Computed values

RPBE//rev-vdW-DF2 gives the reaction Ru(CH2CHCHCH2)(PhEt)* → Ru(CH2CHCHCH)(PhEt)* + H* on Ru(0001) precovered with 7.5 CO per nm² (1.59 nm² cell, PhEt: ethylbenzene) a transition-state energy relative to the gas-phase reactant of 3.44 eV.